With r2SCAN, we obtain for Ba$_3$Ga$_8$Sn$_3$ [C2/m, monoclinic] a states at Fermi level with spin-orbit coupling of 0.33 per eV per atom.

With r2SCAN+rVV10, we obtain for SO2ClF [Pca21] a distance to the next valence band of 0.00 eV.

With r2SCAN+U shifted to the HSE06 gap, we obtain for MnInO$_3$ (indium manganite) [P2$_1$/m, monoclinic] a refractive index at 589 nm (at 9° from a) of 2.05, a refractive index at 589 nm (nearly perpendicular to the ab plane) of 2.28 and a refractive index at 589 nm (along b) of 2.47.

Calculations on spinel cadmium ferrite [Fd-3m, cubic] with r2SCAN+U yield a largest spin moment within a sphere of 4.02 μB and a best other order less best altermagnet of -7.9 meV per magnetic atom.

Calculations on Ni$_2$PdNpO$_8$ [Cmmm, orthorhombic] with r2SCAN+U yield a sizes of spin moments (with spin-orbit coupling, Ni) of 1.55 μB, a sizes of spin moments (with spin-orbit coupling, Pd) of 0.18 μB, a sizes of spin moments (with spin-orbit coupling, Np) of 0.82 μB and a net spin moment (with spin-orbit coupling) of 4.98 μB per formula unit.

With r2SCAN, we obtain for ScNiIn$_5$ [P4/mmm, tetragonal] a reflectance (450 nm) of 60 %, a reflectance (550 nm) of 63 %, a reflectance (633 nm) of 62 % and a reflectance (650 nm) of 62 %.

Calculations on Zr$_3$IrPdAuZn$_3$ [P-6, hexagonal] with r2SCAN yield a reflectance (450 nm) of 55 %, a reflectance (550 nm) of 56 %, a reflectance (633 nm) of 55 % and a reflectance (650 nm) of 55 %.

With r2SCAN, we obtain for LaCuP$_2$ [Fmm2, orthorhombic] a reflectance (450 nm) of 43 %, a reflectance (550 nm) of 41 %, a reflectance (633 nm) of 40 % and a reflectance (650 nm) of 41 %.

Calculations on C$_6$H$_{10}$CdCl$_4$N$_2$ [P2$_1$/c, monoclinic] with r2SCAN+rVV10 yield an elastic constant (C44) of 9.8 GPa, an elastic constant (C55) of 10.4 GPa, an elastic constant (C66) of 10.4 GPa, an elastic constant (C15) of -5.8 GPa, an elastic constant (C25) of -0.2 GPa and an elastic constant (C35) of -2.1 GPa.

With r2SCAN, we obtain for Au$_4$Sn$_2$GeBi [I4/mmm, tetragonal] a mean Bader charge (Au) of -0.66 e, a mean Bader charge (Sn) of 0.77 e, a mean Bader charge (Ge) of 0.48 e and a mean Bader charge (Bi) of 0.63 e.

With r2SCAN+rVV10, we obtain for Pt2Te3S [C2/m] a permittivity at 633 nm (ε1) of 10 and a permittivity at 633 nm (ε2) of 20.

With r2SCAN shifted to the HSE06 gap, we obtain for NaLiB$_4$O$_7$ (lithium sodium tetraborate) [Fdd2, orthorhombic] a refractive index at long wavelengths of 1.57, an electronic permittivity of 2.47, a refractive index at 589 nm of 1.58, a birefringence at long wavelengths of 0.047, a birefringence at 589 nm of 0.048 and a Abbe number of 90.

Calculations on RbF·2H$_2$O [Pmc2$_1$, orthorhombic] with r2SCAN+rVV10 yield a formation energy of -1.54 eV/atom.

With r2SCAN, we obtain for Sr$_2$Ag$_3$Sn [Cm, monoclinic] a width of hyperbolic range of 0.00 eV and a mean interband ε2 from 800 to 2500 nm of 32.

With r2SCAN+SOC, we obtain for monoclinic Na3YCl6 [P21/c] a valence spin splitting of 0.00 meV, a valence spin splitting coefficient α of 0.00 eV Å, a conduction spin splitting of 0.00 meV and a conduction spin splitting coefficient α of 0.00 eV Å.

With r2SCAN, we obtain for La$_4$Pt$_5$Au$_2$ [P2/m, monoclinic] a calculated band gap with spin-orbit coupling of 0.00 eV.